First-principles data

r²SCAN predicts that SnPdNiSr [P-6m2] has a ΔEf of -0.5 eV per atom.
r2SCAN+rVV10 gives CoHf3O [Cmcm] (remark: doubtful: it includes the strain energy of another functional's geometry) a ΔEf of -1.4 eV per atom.
LDA gives MnCu4Te4 [I-42m] (remark: doubtful: it includes the strain energy of another functional's geometry) a ΔEf of 0.2 eV per atom.
LDA gives PdSrCl6 [R-3] a ΔEf of -1.4 eV per atom.
LDA predicts that Ni2PdPt2Mn3 [Pmmm] (remark: doubtful: it includes the strain energy of another functional's geometry) has a ΔEf of 0.0 eV per atom.
r2SCAN+D3(BJ) predicts that InLa3Te6 [R3m] has a ΔEf of -1.4 eV per atom.
r2SCAN+rVV10 predicts that AcCsSe2 [P6_3/mmc] has a ΔEf of -2.1 eV per atom.
PBEsol gives AlGeSb [P-3m1] a ΔEf of 0.0 eV per atom.
r²SCAN predicts that D019 SnV3 has a ΔEf of -0.1 eV per atom. Experimentally, SnV3 (cubic, Pm-3n) has a formation enthalpy of -66.9 kJ/mol (298 K).
PBEsol gives MgCd7S7Se [R3m] a ΔEf of -0.7 eV per atom.
r2SCAN+rVV10 gives InBi3Te6 [R3m] (remark: doubtful: it includes the strain energy of another functional's geometry) a ΔEf of -0.3 eV per atom.
LDA gives Ta2SiC [P63/mmc] (remark: doubtful: it includes the strain energy of another functional's geometry) a ΔEf of -0.6 eV per atom.
HSE06 predicts that Al4CuScGe2 [R-3m] (remark: doubtful: it includes the strain energy of another functional's geometry) has a ΔEf of -0.3 eV per atom.
r²SCAN predicts that CdMnSc2C [P4/mmm] has a ΔEf of -0.5 eV per atom.
MS-PBEl predicts that PbAg2CaSSe3 [P1] (remark: doubtful: it includes the strain energy of another functional's geometry) has a ΔEf of -0.5 eV per atom.
r²SCAN predicts that Cd2SrH6 [C2/m] has a ΔEf of 0.0 eV per atom.
PET-OMat-S (machine-learned potential) gives PtZr2S2Se4 [P3m1] (remark: doubtful: it includes the strain energy of another functional's geometry) a ΔEf of -1.1 eV per atom.
N12 gives Cd3S2Se [R3m] a ΔEf of -0.5 eV per atom.
HSE06 predicts that Sn2InPd3 [P6/mmm] (remark: doubtful: it includes the strain energy of another functional's geometry) has a ΔEf of -0.7 eV per atom.
mBEEF gives Pt7Co [Fm-3m] (remark: doubtful: it includes the strain energy of another functional's geometry) a ΔEf of -0.1 eV per atom.
r2SCAN+D3(BJ)-ATM gives C12H16CdN2Se8 [C2/m] a ΔEf of 0.1 eV per atom.
SCAN predicts that RhLaSi2 [Cmcm] (remark: doubtful: it includes the strain energy of another functional's geometry) has a ΔEf of -1.0 eV per atom.
rSCAN gives HgPb3SSe3 [Cm] (remark: doubtful: it includes the strain energy of another functional's geometry) a ΔEf of -0.5 eV per atom.
LDA gives Pb4Ca2Se3S3 [P2/m] a ΔEf of -1.1 eV per atom.
HSE06 predicts that RuMnLaP2 [C2] (remark: doubtful: it includes the strain energy of another functional's geometry) has a ΔEf of -0.8 eV per atom.
MACE-MPA-0 (machine-learned potential) gives PdPtCoFe [Pmmm] a ΔEf of -0.1 eV per atom.
LDA gives Ti3TeSe [Cmcm] (remark: doubtful: it includes the strain energy of another functional's geometry) a ΔEf of -0.8 eV per atom.
vdW-DF-cx predicts that Sn4TaS6Se4 [P3m1] (remark: doubtful: it includes the strain energy of another functional's geometry) has a ΔEf of -0.6 eV per atom.
HSE06 predicts that SnMg2S4 [Fd-3m] (remark: doubtful: it includes the strain energy of another functional's geometry) has a ΔEf of -1.0 eV per atom.
PBEsol predicts that UAsS [I4/mmm] has a ΔEf of -1.1 eV per atom.
MACE-MPA-0 (machine-learned potential) predicts that Nb2CS2 [R-3m] (remark: doubtful: it includes the strain energy of another functional's geometry) has a ΔEf of -0.9 eV per atom.
HSE06 predicts that CoTi4O8 [C2/m] (remark: doubtful: it includes the strain energy of another functional's geometry) has a ΔEf of -2.8 eV per atom.